Relaxed structures from a DFT study of a free-standing (101) film of 8 cation layers cut from polar orthorhombic (Pca21) Hf0.5Zr0.5O2; polar axis c, Hf and Zr in alternate planes, with 1 × (3 O replaced by 2 N) on each face per 37 Å² cell, faces named by its polarization as cut

They can include metastable forms, forms that only their symmetry keeps from distorting, and reference structures, such as a clean host or a free molecule. Many lattices were held, and may come from another functional. Learned potentials proposed many of the starting structures, and made any amorphous part.

A film (8 Hf, 4 N, 26 O and 8 Zr atoms), relaxed in r2SCAN+rVV10:
46
Lattice="5.0387 0 0 0 7.3042 0 0 0 27.7" pbc="T T F"
O 4.898 2.435 7.003
O 0.277 6.056 7.252
O 2.258 2.244 7.37
Zr 1.037 4.095 7.511
Hf 0.924 0.687 7.567
O 2.859 4.639 8.137
Zr 3.667 2.52 8.784
O 2.303 0.04 8.981
N 4.808 0.764 9.154
Hf 3.977 5.997 9.242
N 0.114 4.061 9.296
O 2.353 2.523 10.345
Zr 1.296 0.623 10.757
O 2.764 5.397 10.885
O 0.185 6.146 10.968
Hf 1.182 4.046 11.147
O 0.17 2.163 11.586
O 2.753 0.49 12.204
Zr 3.722 5.867 12.682
O 2.569 3.616 12.9
O 0.108 4.411 12.9
Hf 3.856 1.994 13.078
O 4.925 0.105 13.487
O 2.416 5.884 14.228
Zr 1.371 3.924 14.611
O 2.502 1.647 14.772
O 4.976 2.434 14.759
Hf 1.215 0.04 15.009
O 0.246 5.487 15.52
O 2.706 3.861 16.138
Zr 3.698 1.942 16.523
O 2.74 7.116 16.687
O 0.285 0.617 16.764
Hf 3.849 5.341 16.966
O 4.897 3.481 17.374
N 2.646 1.94 18.388
Zr 1.473 7.298 18.432
N 2.292 5.204 18.568
O 4.81 5.98 18.706
Hf 1.166 3.431 18.927
O 0.354 1.381 19.524
Hf 3.573 1.899 20.159
Zr 3.446 5.298 20.161
O 4.78 3.734 20.317
O 2.836 7.288 20.457
O 2.374 3.5 20.697

A film (8 Hf, 4 N, 26 O and 8 Zr atoms), relaxed in r2SCAN+rVV10:
46
Lattice="5.0387 0 0 0 7.3042 0 0 0 27.6" pbc="T T F"
O 4.832 2.365 6.977
O 2.226 2.229 7.173
N 0.15 6.056 7.287
Zr 0.934 4.105 7.437
Hf 0.906 0.678 7.495
O 2.724 4.534 8.223
Zr 3.543 2.499 8.662
O 2.356 0.151 8.91
O 4.846 0.82 9.131
Hf 3.972 5.949 9.074
N 0.01 3.996 9.246
O 2.337 2.487 10.296
Zr 1.354 0.548 10.758
O 0.08 6.181 10.838
O 2.622 5.486 10.853
Hf 1.155 4.009 11.036
O 0.194 2.087 11.521
O 2.749 0.512 12.188
Zr 3.708 5.849 12.583
O 2.577 3.611 12.819
O 0.093 4.372 12.789
Hf 3.893 2.015 13.02
O 4.941 0.08 13.398
O 2.419 5.878 14.147
Zr 1.396 3.93 14.53
O 2.532 1.639 14.707
O 5.013 2.42 14.693
Hf 1.224 0.041 14.924
O 0.256 5.476 15.434
O 2.724 3.857 16.054
Zr 3.711 1.932 16.454
O 2.748 7.103 16.612
O 0.291 0.597 16.686
Hf 3.866 5.336 16.889
O 4.907 3.473 17.303
N 2.655 1.93 18.312
Zr 1.486 7.284 18.354
N 2.305 5.191 18.491
O 4.824 5.968 18.633
Hf 1.176 3.421 18.853
O 0.363 1.37 19.444
Hf 3.584 1.887 20.083
Zr 3.456 5.286 20.084
O 4.79 3.722 20.245
O 2.847 7.277 20.38
O 2.385 3.489 20.623

A film (8 Hf, 4 N, 26 O and 8 Zr atoms), relaxed in r2SCAN+rVV10:
46
Lattice="5.0387 0 0 0 7.3042 0 0 0 27.6" pbc="T T F"
O 4.894 2.43 6.981
O 0.272 6.051 7.23
O 2.253 2.239 7.345
Hf 0.92 0.683 7.546
Zr 1.031 4.091 7.488
O 2.851 4.635 8.119
Zr 3.662 2.514 8.761
O 2.299 0.035 8.96
N 4.804 0.76 9.134
Hf 3.972 5.994 9.222
N 0.107 4.056 9.273
O 2.347 2.518 10.318
Zr 1.295 0.612 10.74
O 2.758 5.4 10.871
O 0.181 6.14 10.944
Hf 1.18 4.042 11.117
O 0.169 2.156 11.563
O 2.752 0.491 12.189
Zr 3.721 5.864 12.67
O 2.574 3.605 12.878
O 0.109 4.399 12.869
Hf 3.868 1.984 13.061
O 4.934 0.101 13.452
O 2.425 5.898 14.223
Zr 1.379 3.904 14.571
O 4.986 2.414 14.743
O 2.504 1.643 14.777
Hf 1.193 0.052 15.004
O 0.226 5.464 15.434
O 2.706 3.904 16.096
Zr 3.668 1.946 16.533
O 0.157 0.529 16.709
O 2.644 7.084 16.729
Hf 3.876 5.379 16.861
O 4.862 3.498 17.315
N 2.535 1.999 18.347
Zr 1.46 0.023 18.506
O 2.313 5.136 18.479
O 4.854 5.831 18.672
Hf 1.036 3.45 18.931
O 0.206 1.462 19.352
Hf 3.463 1.892 20.13
Zr 3.426 5.297 20.132
N 2.692 7.253 20.309
O 4.741 3.723 20.41
O 2.303 3.574 20.619

A film (8 Hf, 4 N, 26 O and 8 Zr atoms), relaxed in r2SCAN+rVV10:
46
Lattice="5.0387 0 0 0 7.3042 0 0 0 27.5" pbc="T T F"
O 2.123 2.222 7.009
O 4.754 2.366 6.991
N 0.08 5.966 7.271
Hf 0.88 0.597 7.438
Zr 0.864 4.046 7.429
O 2.656 4.434 8.246
Zr 3.384 2.279 8.569
N 2.375 0.215 8.808
Hf 3.818 5.974 9.027
O 4.844 0.795 9.083
O 4.995 3.891 9.25
O 2.299 2.517 10.273
Zr 1.325 0.499 10.651
O 0.013 6.1 10.739
O 2.541 5.502 10.818
Hf 1.107 3.988 11.035
O 0.142 2.081 11.452
O 2.706 0.507 12.127
Zr 3.655 5.872 12.542
O 0.008 4.355 12.75
O 2.487 3.614 12.757
Hf 3.834 2.017 12.929
O 4.903 0.078 13.323
O 2.393 5.879 14.129
Zr 1.322 3.935 14.488
O 2.489 1.622 14.639
O 4.951 2.4 14.629
Hf 1.164 0.047 14.871
O 0.197 5.474 15.363
O 2.671 3.843 15.97
Zr 3.682 1.924 16.357
O 0.215 0.593 16.593
O 2.695 7.158 16.622
Hf 3.779 5.345 16.815
O 4.816 3.465 17.214
O 2.537 2.027 18.211
N 2.275 5.159 18.381
Zr 1.426 7.243 18.373
O 4.83 5.85 18.563
Hf 1.001 3.523 18.839
O 0.211 1.464 19.215
Hf 3.476 1.889 20.002
Zr 3.361 5.32 20.018
N 2.667 0.002 20.177
O 4.71 3.74 20.291
O 2.281 3.476 20.509

A film (8 Hf, 4 N, 26 O and 8 Zr atoms), relaxed in r2SCAN+rVV10:
46
Lattice="5.0387 0 0 0 7.3042 0 0 0 27.5" pbc="T T F"
O 2.177 2.21 7.014
O 4.808 2.354 6.998
N 0.132 5.954 7.275
Hf 0.932 0.586 7.442
Zr 0.918 4.034 7.433
O 2.71 4.423 8.247
Zr 3.436 2.269 8.575
N 2.425 0.204 8.813
Hf 3.868 5.962 9.03
O 4.893 0.781 9.086
O 0.008 3.881 9.254
O 2.348 2.51 10.278
Zr 1.371 0.486 10.653
O 0.058 6.086 10.749
O 2.584 5.492 10.818
Hf 1.15 3.975 11.046
O 0.185 2.066 11.45
O 2.747 0.504 12.13
Zr 3.695 5.858 12.542
O 2.519 3.608 12.765
O 0.033 4.322 12.757
Hf 3.875 2.018 12.925
O 4.935 0.067 13.319
O 2.405 5.88 14.104
Zr 1.36 3.922 14.507
O 2.504 1.638 14.639
O 4.988 2.365 14.638
Hf 1.194 0.036 14.862
O 0.235 5.463 15.351
O 2.725 3.869 15.98
Zr 3.688 1.948 16.347
O 0.197 0.525 16.613
O 2.688 7.163 16.61
Hf 3.856 5.384 16.858
O 4.889 3.425 17.188
O 2.569 2.068 18.199
Zr 1.356 7.241 18.31
N 2.37 5.201 18.404
N 4.941 5.766 18.653
Hf 0.977 3.687 18.853
O 0.252 1.468 19.267
Hf 3.482 1.966 19.966
Zr 3.457 5.356 20.023
O 2.742 0.064 20.221
O 4.677 3.69 20.363
O 2.27 3.513 20.502

A film (8 Hf, 4 N, 26 O and 8 Zr atoms), relaxed in r2SCAN+rVV10:
46
Lattice="5.0387 0 0 0 7.3042 0 0 0 27.1" pbc="T T F"
O 4.689 2.159 7.012
O 2.086 2.043 7.073
N 0.047 5.903 7.307
Zr 0.874 3.939 7.382
Hf 0.787 0.526 7.528
N 2.613 4.308 8.272
Zr 3.376 2.317 8.614
O 2.324 0.174 8.914
Hf 3.715 5.865 8.964
O 4.818 0.682 9.22
O 0.038 3.615 9.198
O 2.734 2.655 10.593
O 4.966 5.777 10.602
O 2.423 5.566 10.815
Zr 1.161 0.189 10.872
Hf 1.123 3.923 10.964
O 0.366 1.979 11.486
O 2.952 0.442 11.962
Hf 3.626 2.264 12.532
Zr 3.648 5.791 12.486
O 4.894 4.109 12.654
O 2.367 3.932 12.81
O 0.433 6.897 12.787
O 4.892 1.967 14.228
O 2.371 1.781 14.343
O 2.905 6.3 14.302
Zr 1.11 3.671 14.502
Hf 1.121 0.11 14.605
O 0.388 5.461 15.115
O 2.913 3.937 15.57
Zr 3.635 1.994 16.032
Hf 3.648 5.751 16.25
O 4.922 0.331 16.26
O 2.429 0.163 16.414
O 0.254 3.187 16.512
O 2.564 2.268 17.878
N 2.283 5.283 17.903
Zr 1.278 0 18.093
O 4.842 5.738 18.128
Hf 0.953 3.695 18.381
O 0.13 1.572 18.814
Hf 3.408 2.026 19.648
Zr 3.327 5.397 19.572
N 2.619 0.088 19.786
O 4.641 3.797 19.874
O 2.193 3.648 20.088
